First-principles data

Q: What does PBE give for the YAuGe(11-20) surface (P6_3mc, no. 186) (9.0 Å film)?
A: The mean distance to the nearest neighbour is 2.693 Å, the distance between the film's outermost nuclei is 7.104 Å and the shortest distance between two atoms is 2.612 Å.

Q: What does PBE give for the TiTa2Si6(0 0 1) surface (C222, no. 21) (19.8 Å film)?
A: The mean distance to the nearest neighbour is 2.577 Å, the distance between the film's outermost nuclei is 17.69 Å and the shortest distance between two atoms is 2.552 Å.

Task: estimate the PBE result for the ZnSnPAs(0 1 0) surface (Cc, no. 9) (8.2 Å film).
Answer: mean distance to the nearest neighbour 2.440 Å, distance between the film's outermost nuclei 6.654 Å and shortest distance between two atoms 2.346 Å

Q: What does r2SCAN give for a (0 0 1)-oriented surface of Pt (platinum) (Fm-3m, no. 225) (7.9 Å film)?
A: The mean distance to the nearest neighbour is 2.744 Å, the distance between the film's outermost nuclei is 5.765 Å and the shortest distance between two atoms is 2.744 Å.

Q: What does LDA give for the MoIrCuAl6(1 0 0) surface (I4mm, no. 107) (8.0 Å film)?
A: The mean distance to the nearest neighbour is 2.466 Å, the distance between the film's outermost nuclei is 6.226 Å and the shortest distance between two atoms is 2.406 Å.

Q: What does PBEsol give for the (100) surface of Ga4AlP5 (I-4m2) (7.7 Å film)?
A: The mean distance to the nearest neighbour is 2.331 Å, the distance between the film's outermost nuclei is 6.272 Å and the shortest distance between two atoms is 2.316 Å.

Q: What does PBE give for the K2SnTe3(0 0 1) surface (Cmce, no. 64) (13.3 Å film)?
A: The mean distance to the nearest neighbour is 3.039 Å, the distance between the film's outermost nuclei is 12.05 Å and the shortest distance between two atoms is 2.743 Å.

Task: estimate the PBE result for the ordered Ta0.5Nb0.5Ru(1 1 0) surface (P4/mmm, no. 123) (8.7 Å film).
Answer: mean distance to the nearest neighbour 2.653 Å, distance between the film's outermost nuclei 6.723 Å and shortest distance between two atoms 2.577 Å

Q: What does PBE give for the HfZr2CN2(0 0 1) surface (Immm, no. 71) (9.8 Å film)?
A: The mean distance to the nearest neighbour is 2.225 Å, the distance between the film's outermost nuclei is 7.987 Å and the shortest distance between two atoms is 2.156 Å.

Q: What does r²SCAN+D3(BJ) give for a two-dimensional structure of NbW3S8 (Cm, no. 8) (1 layer)?
A: The mean distance to the nearest neighbour is 2.413 Å, the height between the outermost atoms is 3.099 Å and the lattice constant a is 6.457 Å.

Task: estimate the PBEsol result for the MnHgSeTe(11-20) surface (P3m1, no. 156) (4.4 Å film) (remark: not the ground state).
Answer: mean distance to the nearest neighbour 2.522 Å, distance between the film's outermost nuclei 2.820 Å and shortest distance between two atoms 2.427 Å

Task: estimate the PBEsol result for the corundum-type indium oxide(0001) surface (R-3c, no. 167) (9.7 Å film).
Answer: mean distance to the nearest neighbour 2.075 Å, distance between the film's outermost nuclei 7.352 Å and shortest distance between two atoms 1.985 Å

Task: estimate the PBE result for the ordered TaAs0.5P0.5(11-20) surface (P-6m2, no. 187) (8.4 Å film).
Answer: mean distance to the nearest neighbour 2.523 Å, distance between the film's outermost nuclei 7.446 Å and shortest distance between two atoms 2.467 Å

Q: What does PBEsol give for the CoPd(1 0 0) surface (Pmmn, no. 59) (7.9 Å film)?
A: The mean distance to the nearest neighbour is 2.429 Å, the distance between the film's outermost nuclei is 6.659 Å and the shortest distance between two atoms is 2.353 Å.

Task: estimate the r2SCAN result for the (111) surface of vacancy-ordered double perovskite Cs2SnCl6 (Fm-3m) (11.9 Å film).
Answer: mean distance to the nearest neighbour 2.720 Å, distance between the film's outermost nuclei 8.895 Å and shortest distance between two atoms 2.446 Å

Q: What does PBE give for a (100) film of TaAl3 (about 8 Å thick, with Ni for the outermost Al)?
A: The mean distance to the nearest neighbour is 2.513 Å, the height between the outermost atoms is 5.569 Å and the distance from a replaced site to the nearest atom of the rest of the film is 2.477 Å.

Q: What does PBE give for the Co2NiSi6(1 0 0) surface (Immm, no. 71) (5.7 Å film)?
A: The mean distance to the nearest neighbour is 2.307 Å, the distance between the film's outermost nuclei is 3.815 Å and the shortest distance between two atoms is 2.294 Å.

Q: What does r2SCAN give for the HfTa2Si6(0 0 1) surface (C222, no. 21) (6.6 Å film)?
A: The mean distance to the nearest neighbour is 2.566 Å, the distance between the film's outermost nuclei is 4.543 Å and the shortest distance between two atoms is 2.536 Å.

Q: What does PBEsol give for the HfTi2(1 0 0) surface (C2/m, no. 12) (9.7 Å film)?
A: The mean distance to the nearest neighbour is 2.743 Å, the distance between the film's outermost nuclei is 7.520 Å and the shortest distance between two atoms is 2.651 Å.

Q: What does PBE give for the ordered Ga0.75Al0.25As0.5Sb0.5(11-20) surface (P3m1, no. 156) (8.4 Å film)?
A: The mean distance to the nearest neighbour is 2.515 Å, the distance between the film's outermost nuclei is 7.218 Å and the shortest distance between two atoms is 2.442 Å.

Q: What does PBEsol give for a (1 1 0)-oriented surface of Cs2NiF6 (cesium hexafluoronickelate(IV)) (Fm-3m, no. 225) (12.5 Å film)?
A: The mean distance to the nearest neighbour is 2.070 Å, the distance between the film's outermost nuclei is 11.67 Å and the shortest distance between two atoms is 1.781 Å.

Task: estimate the PBEsol result for the GaAl2Sb3(11-20) surface (P3m1, no. 156) (4.3 Å film).
Answer: mean distance to the nearest neighbour 2.611 Å, distance between the film's outermost nuclei 2.765 Å and shortest distance between two atoms 2.600 Å

Task: estimate the PBE result for the (100) surface of NbWSi4 (C2/m) (8.0 Å film).
Answer: mean distance to the nearest neighbour 2.568 Å, distance between the film's outermost nuclei 6.433 Å and shortest distance between two atoms 2.547 Å

Q: What does PBEsol give for the (11-20) surface of LiCuClBr (P3m1) (5.8 Å film)?
A: The mean distance to the nearest neighbour is 2.302 Å, the distance between the film's outermost nuclei is 4.307 Å and the shortest distance between two atoms is 2.214 Å.

Task: estimate the PBE result for the Ag2CdSn(0 1 0) surface (P2_1/m, no. 11) (9.6 Å film).
Answer: mean distance to the nearest neighbour 2.969 Å, distance between the film's outermost nuclei 7.985 Å and shortest distance between two atoms 2.952 Å

Task: estimate the PBE result for the (100) surface of PbCd4Se5 (Imm2) (8.9 Å film).
Answer: mean distance to the nearest neighbour 2.673 Å, distance between the film's outermost nuclei 7.099 Å and shortest distance between two atoms 2.629 Å

Q: What does PBE give for the ordered Hf0.5Zr0.5Si(0 1 0) surface (Pmc2_1, no. 26) (5.3 Å film)?
A: The mean distance to the nearest neighbour is 2.567 Å, the distance between the film's outermost nuclei is 4.222 Å and the shortest distance between two atoms is 2.424 Å.

Task: estimate the PBE+D3(BJ) result for a two-dimensional structure of MoTe2 (molybdenum ditelluride) (P2_1/m, no. 11) (2 layers).
Answer: mean distance to the nearest neighbour 2.725 Å, height between the outermost atoms 10.73 Å and mean spacing of the layers 6.632 Å

Q: What does PBEsol give for the AgCuIn4(1 0 0) surface (I422, no. 97) (13.5 Å film)?
A: The mean distance to the nearest neighbour is 2.737 Å, the distance between the film's outermost nuclei is 12.29 Å and the shortest distance between two atoms is 2.671 Å.

Q: What does PBEsol give for the (11-20) surface of PdTeSe (P3m1) (3.9 Å film)?
A: The mean distance to the nearest neighbour is 2.516 Å, the distance between the film's outermost nuclei is 2.829 Å and the shortest distance between two atoms is 2.511 Å.

Q: What does PBEsol give for the Sc5InN6(1 0 0) surface (C2/m, no. 12) (9.5 Å film)?
A: The mean distance to the nearest neighbour is 2.123 Å, the distance between the film's outermost nuclei is 8.028 Å and the shortest distance between two atoms is 2.095 Å.

Task: estimate the PBE result for the WCrN2(1 1 0) surface (I4mm, no. 107) (3.9 Å film) (remark: doubtful).
Answer: mean distance to the nearest neighbour 1.897 Å, distance between the film's outermost nuclei 2.170 Å and shortest distance between two atoms 1.807 Å